First-principles data

DFT-HSE06 gives H_O (one H on an O site) in amorphous In-Ga-Zn oxide with In:Ga:Zn = 1:1:2 (mean over 4 sites with 2 In + 2 Zn around the site, Fermi level at the conduction band minimum, against ½O2 and ½H2) (remark: a learned potential made the glass; not checked against measurements; some of its traps are shallow in r2SCAN, and may ionise in a larger cell) a formation energy (charge -1) of 4.33 eV. transition-state theory on optB88-vdW//r2SCAN+rVV10 gives tricarbonyl(trimethylenemethane)ruthenium adsorbed on a full inhibitor layer of acetic acid (bound by AcOH + OH* → C2H3O2* + H2O; 3.8 per nm²), less one molecule per cell, on disordered RuO2 layer on Ru(0001), with 3.8 OH per nm² (a model of ruthenium's native oxide) (1.57 nm² cell, gas at 10 Pa) (remark: not checked against measurements; its electronic state is in doubt; one patch of a glass that a learned potential made; the reference layer relaxed to a lower form; with estimated vibrations) a log10 of the equilibrium fractional coverage by the intact molecule, ignoring reactions (250 °C) of -5.5. r2SCAN+rVV10 predicts that an inhibitor layer of 3-hexyne (bound by hexyne + H* → C6H11*) on amorphous HfO2 with 6.7 OH/nm² (1.19 nm² cell) (remark: this method missed its lab check on layers' densities and losses; one patch of a glass that a learned potential made; this layer may not form) has a saturation coverage (until sites run out or further molecules gain over 0.5 eV less than the first) of 2.5 molecules per nm². PBEsol (partly with r2SCAN force constants) + T-matrix and Boltzmann transport predicts that an erbium atom occupying a zinc lattice site in ZnInGaO4 (space group R3m) (ordered model, charge +1, no free-carrier scattering, 1e20 defects/cm³, averaged over directions) (remark: the same calculation in r2SCAN missed its lab check on dopants that give free carriers; the defect's scattering is probably a little low; the real, disordered material conducts heat much less well) has a lattice thermal conductivity at 300 K (free paths limited by boundaries to 20 nm) of 4.72 W/(m K), a lattice thermal conductivity at 300 K (free paths limited by boundaries to 100 nm) of 7.50 W/(m K) and a lattice thermal conductivity at 300 K (free paths limited by boundaries to 1000 nm) of 11.9 W/(m K). r2SCAN with spin–orbit coupling + Boltzmann transport with a constant relaxation time predicts that Ti2InN MAX phase (r2SCAN structure) (remark: the same calculation in r2SCAN missed its lab check on Hall coefficients for a constant mean free path) has an ordinary weak-field Hall coefficient at 295 K (negative if electron-like) (field along a) of -9.01 ×10⁻¹⁰ m³/C, an ordinary weak-field Hall coefficient at 295 K (negative if electron-like) (field along c) of -6.37 ×10⁻¹⁰ m³/C and an ordinary weak-field Hall coefficient at 295 K (negative if electron-like) (averaged over directions) of -8.13 ×10⁻¹⁰ m³/C. r2SCAN+rVV10 predicts that an F atom (bonded to Ta of the surface) of reacted HF (split into F (on Ta) and H (on Ta)) on clean, distorted cubic TaN(100) surface (coverage 0.65 per nm²) (remark: the thin slab distorts; the surface is metastable, as it has a lower form; other products may be lower) has a bond length F-Ta (to the surface) of 1.90 Å and a height above the adsorbate-free surface's top heavy atom of 1.4 Å. rev-vdW-DF2//r2SCAN+rVV10 predicts that the reaction O-InMe2* + H2O → O-InMe(OH)* + CH4 (co-reactant's ligand exchange; following O-H* + InMe3 → O-InMe2* + CH4; the grafted In is bonded to one O and one OH of the surface) on α-cristobalite SiO2(101) surface with a single-silanol density of 4.9 nm⁻² (1.63 nm² cell) (remark: not checked against measurements) has an adsorption energy before reaction (negative if bound) of -0.70 eV, a reaction energy (from the separated reactants to the separated products) of -0.88 eV, a reaction energy (from the separated reactants to the adsorbed products, before desorption) of -1.04 eV and a desorption energy of the gaseous product of 0.16 eV. r2SCAN+rVV10 gives HBr adsorbed on Si(111), with one CH3 on each top Si atom (coverage 0.87 per nm², intact) a deformation energy of the surface of 0.00 eV, a deformation energy of the adsorbate of 0.00 eV, an interaction energy of the deformed adsorbate and surface of -0.15 eV, a nonlocal dispersion term of the adsorption energy of -0.08 eV, a zero-point energy change on adsorption of 0.02 eV and a highest harmonic wavenumber of the adsorbate of 2559 cm-1. DFT-HSE06 gives Se on C's site in 4H-SiC (space group P63mc) (4H polytype, hexagonal (h) C site, charge +2) a distance from Se to Si (the 3 nearest Si) of 2.22 Å, a stretching force constant between Se and Si (the 3 nearest Si) of 12.2 eV/Å², a distance from Se to Si (the 4th nearest Si) of 2.24 Å and a stretching force constant between Se and Si (the 4th nearest Si) of 10.9 eV/Å². RPBE on r2SCAN geometries predicts that Zn at an Ta site in a-TaN (mean over sites) (remark: not checked against measurements; a learned potential made the glass; some hops differ from the host atom's; only 2 sites gave a value; sites were chosen for an easy hop of the host's atom) has a binding energy to a neighbouring Ta vacancy (positive if they attract) of -0.03 eV. r2SCAN+rVV10//rev-vdW-DF2 gives SiClOCH(CH2N(CH3)2)(CH3) adsorbed on Ni-terminated δ-Ni2Si(100) (axes b < a < c) (remark: the same calculation in rev-vdW-DF2 missed its lab check) a formation energy (against CH4(g), NH3(g), H2O(g), SiH4(g), HCl(g) and H2(g)) of 0.73 eV. r2SCAN-D4//ωB97X-D3(BJ) gives the gas-phase reaction Ru(chd)(CO)2 + Si(NH2)4 → RuH(NHSi(NH2)3)(chd)(CO)2 (second reactant: a molecular model of an amino group; surface modeled: silicon nitride; chd: 1,3-cyclohexadiene) (remark: not checked against measurements; a species has a lower, rearranged form; the path may end in a higher isomer of the product) a reaction enthalpy at 298 K of 20.8 kJ/mol. transition-state theory on r2SCAN+rVV10 predicts that the reaction N-H* + SiH4 → N-SiH3* + H2 (first ligand exchange) on β-Si3N4(0001) with 6.0 NH2 and 6.0 NH per nm² (1.50 nm² cell) (remark: this method missed its lab check on barriers) has a log10 of the rate of crossing the barrier in s⁻¹ (from the gas at 1 Torr, per free site, 100 °C) of -13.2, a log10 of the rate of crossing the barrier in s⁻¹ (from the gas at 1 Torr, per free site, 200 °C) of -9.9, a log10 of the rate of crossing the barrier in s⁻¹ (from the gas at 1 Torr, per free site, 300 °C) of -7.8, a log10 of the rate of crossing the barrier in s⁻¹ (from the gas at 1 Torr, per free site, 400 °C) of -6.2, a log10 of the rate constant of crossing the barrier in s⁻¹ (from the adsorbed state, 100 °C) of -6.3 and a log10 of the rate constant of crossing the barrier in s⁻¹ (from the adsorbed state, 200 °C) of -2.6. scalar-relativistic CCSD(T) predicts that an isolated pair of neutral Sc and Cs atoms (lowest electronic state found, relative to the separate atoms) (remark: not checked against measurements) has an interaction energy (0.4 Å apart) of 3562.7 eV, an interaction energy (0.45 Å apart) of 2603.1 eV, an interaction energy (0.5 Å apart) of 1932.1 eV, an interaction energy (0.6 Å apart) of 1081.1 eV, an interaction energy (0.7 Å apart) of 647.7 eV and an interaction energy (0.8 Å apart) of 417.4 eV. HSE06 + Boltzmann transport with a constant relaxation time gives L11 PtCu (space group R-3m) (r2SCAN structure) (remark: the same calculation in r2SCAN missed its lab check on Hall coefficients for a constant mean free path; the mean Hall coefficient's sign depends on the scattering that is assumed; so anisotropic that a polycrystal's value can lie far from the mean) an ordinary weak-field Hall coefficient at 295 K (negative if electron-like) (field along a) of 0.082 ×10⁻¹⁰ m³/C, an ordinary weak-field Hall coefficient at 295 K (negative if electron-like) (field along c) of 1.42 ×10⁻¹⁰ m³/C and an ordinary weak-field Hall coefficient at 295 K (negative if electron-like) (averaged over directions) of 0.528 ×10⁻¹⁰ m³/C. HSE06 on r2SCAN geometries predicts that an O atom (bonded to 2 In, 1 Ga and 1 Zn at 1.98 to 2.15 Å) in amorphous In-Ga-Zn oxide (In:Ga:Zn = 4:1:1) (defect-free, quenched sample 4) (remark: such values missed their lab check; a learned potential made the glass) has a quadrupole coupling C_Q of ¹⁷O of -2.97 MHz. DFT-HSE06 gives extra O atom at an interstitial site near the amorphous Al2O3/amorphous InGaZn4O7 interface (1.4 Å into the amorphous Al2O3 from interface 2, bonded to 2 Al + 1 In at charge +1, bonded to 2 Al + 1 In at charge -2) (remark: one site in one model; the defect moves or rebonds away from this site; its depth differs with its charge) a net spin moment (charge state -1) of 1 μB, a length of the O atom's shortest bond, to Al (charge state -1) of 1.776 Å, an intrinsic atomic orbital (IAO) charge of the O atom (charge state -1) of -0.89 e and a largest Hirshfeld spin of one atom, on O (charge state -1) of 0.70 μB. B2GP-PLYP-D3(BJ)//ωB97X-D3(BJ) gives the gas-phase dissociative electron attachment e⁻ + Rh(EtCp)(C2H4)2 → Rh(C2H4)2⁻ + EtCp (remark: not checked against measurements) a thermochemical threshold energy at 0 K of 2.56 eV. RPBE gives oxygen at an interstitial site in Al2Ca (space group Fd-3m) (remark: not checked against measurements) a formation energy relative to that of O's most stable site (extreme Al-rich limit, where a native defect costs no energy) of 0.00 eV, a formation energy relative to that of O's most stable site (extreme Ca-rich limit, where a native defect costs no energy) of 0.00 eV and a formation energy relative to that of O's most stable site (chemical potentials midway between their two extremes) of 0.00 eV. DFT-r2SCAN predicts that an O atom (bonded to 2 In and 2 Zn; 2.76 Å from the defect) at an O vacancy (charge +2; the missing O was bonded to 3 In and 1 Zn; nearest metals In at 2.1 Å, Zn at 2.5 Å, In at 2.6 Å, In at 2.6 Å and In at 3.5 Å) in amorphous indium zinc oxide with an atomic In:Zn ratio of 1:1 (remark: not checked against measurements; a learned potential made the glass; includes a lasting rearrangement of the glass; without the cell's charged background, about 0.2 eV higher per unit of positive charge; with the core hole its sign may differ) has an initial-state O 1s binding-energy shift (relative to its element's mean in the defect-free film) of 0.30 eV and an initial-state O 1s binding-energy shift (relative to the same atom without the defect) of 0.14 eV. r2SCAN on r2SCAN+rVV10 geometries predicts that a C atom (bonded to 3 H and C; one of 4 alike) of gaseous bis(acetylacetonato)palladium (Pd(acac)2) (isolated molecule) has a Bader charge of C (ground state) of -0.05 e and a Bader charge of C (with the core hole, counting its charge) of -1.12 e. DFT-r2SCAN gives an O atom (of a hydroxyl; neighbours Ga at 1.99 Å (which has 5 O), Zn at 2.01 Å (4 O), Zn at 2.18 Å (5 O); H at 0.979 Å; 0.98 Å from the defect) at interstitial H (charge +1; as a hydroxyl; nearest metals Zn at 2.4 Å, Ga at 2.5 Å, Zn at 2.7 Å, Zn at 2.7 Å and Zn at 2.7 Å) in a-In–Ga–Zn–O with cation ratio In:Ga:Zn = 1:1:4 (remark: such values missed their lab check; a learned potential made the glass; includes a lasting rearrangement of the glass) a quadrupole coupling C_Q of ¹⁷O of -6.16 MHz and a field-gradient asymmetry η of 0.10. r2SCAN+rVV10 predicts that a short-circuited LaNiO3(001)/Hf0.5Zr0.5O2(001)/LaNiO3(001) capacitor with a polar Pca2_1 film and LaO-terminated electrodes (8 cation planes thick, ordered alloy, cubic perovskite LaNiO3 strained to fit the film, abrupt single-domain model, polarization counted from cubic fluorite, at the interface that the polarization points toward) (remark: not checked against measurements; the electrode is strained by up to 6.2%; an electrode reconstructed) has an areal density of contacts from the film's O to the electrode's La of 15.1 per nm², a shortest length of contacts from the film's O to the electrode's La of 2.46 Å, a mean length of contacts from the film's O to the electrode's La of 2.49 Å, an areal density of contacts from the film's Zr to the electrode's La of 15.1 per nm², a shortest length of contacts from the film's Zr to the electrode's La of 3.60 Å and a mean length of contacts from the film's Zr to the electrode's La of 3.67 Å. RPBE//rev-vdW-DF2 predicts that TaSi2(10-12)-Si surface carrying an atomic O adlayer (1.53 nm² cell) (remark: not checked against measurements; the surface itself rearranges) has a mean formation energy per adsorbate (13.8 per nm², against O2(g)) of -3.30 eV and a mean formation energy per adsorbate (15.7 per nm², against O2(g)) of -3.26 eV.